DFT results

At the PBEsol+DMFT level, Hf4Zr2CoBi2 (space group Amm2) shows a calculated E_gap of 0.00 eV.
According to PBEsol, CaPt2AlSi(100) surface (space group P4/nmm, #129) (d_slab = 12.4 Å) has a calculated E_gap of 0.00 eV.